Calculated properties

Task: estimate the DFT-PBEsol result for the band of the antisymmetric Si-N stretch of NH2 bonded to two Si (mixed with the bend of NH bonded to two Si; 2 modes per cell) at the reacting site after the step N-MoF5* + NH3 → N-MoF4(NH2)* + HF (earlier: MoF6 binds at N-H and loses F as HF; one surface proton had also moved) on β-Si3N4(0001) with 6.0 NH2/nm² and 6.0 NH/nm² (1.5 nm² cell) (remark: not checked against measurements; the product may have lower forms; less sure, as it couples to atoms that were held).
Answer: IR intensity per cell with the field normal to the surface 3.8 km/mol

Q: What does rev-vdW-DF2 give for the band of the C-Si stretch of SiH3 bonded to C (mixed with the symmetric Si-C stretch of C bonded to four Si; one mode per cell) at the reacting site after the step Si2H6(g) → SiH3* + SiH3* (at the two atoms of one dimer (bare Si and bare C)) on Si(001)-(2×1) surface terminated with hydrogen except at the reaction site (2.4 nm² cell) (remark: not checked against measurements; the product may have lower forms)?
A: The IR intensity per cell with the field normal to the surface is 17 km/mol.

Task: estimate the r2SCAN+rVV10 result for the band of the bend of OH bonded to two Hf (the highest in wavenumber of 4 such; one mode per cell) at the reacting site after the step O-HfCl3* + H2O → O-HfCl2(OH)* + HCl (earlier: HfCl4 binds at O-H and loses Cl as HCl) on hydroxylated (-111) surface of monoclinic HfO2 with 2.3 terminal OH/nm² and 2.3 bridging OH/nm² (1.3 nm² cell) (remark: not checked against measurements; the product may have lower forms).
Answer: IR intensity per cell with the field normal to the surface 56 km/mol

Task: estimate the rev-vdW-DF2 result for the band of the bend of OH bonded to Hf and Si (one mode per cell) at the reacting site after the step O-HfCl3* + O → O-HfOCl2* + Cl (earlier: HfCl4 binds at O-H and loses Cl as HCl) on SiO2(101) (α-cristobalite, 4.9 single silanols/nm²) (1.6 nm² cell) (remark: not checked against measurements; the product may have lower forms).
Answer: IR intensity per cell with the field normal to the surface 190 km/mol

Task: estimate the DFT-PBEsol result for the band of the bend of CH bonded to two C and two Ta (the 2nd highest in wavenumber of 9 such; 2 modes per cell) at the reacting site after the step RuCp2 → Ru(C5H5)* + C5H5* on bare tantalum (110) substrate (1.2 nm² cell) (remark: not checked against measurements; the product may have lower forms).
Answer: IR intensity per cell with the field normal to the surface 0.0 km/mol

Task: estimate the DFT-PBEsol result for the band of the bend of OH bonded to In and Zn (the lower in wavenumber of 2 such; one mode per cell) at the reacting site before the step O-H* + O-SiH2(NHtBu)* → (O)2SiH2* + tBuNH2 (earlier: SiH2(NHtBu)2 binds at O-H and loses NHtBu as tBuNH2) on amorphous InGaZnO4 with a surface OH density of 6.9 nm⁻² (1.2 nm² cell) (remark: not checked against measurements; one small patch, and a learned potential made the glass; less sure, as it couples to atoms that were held; rough, from few k-points).
Answer: IIR per cell (in-plane, x + y) 110 km/mol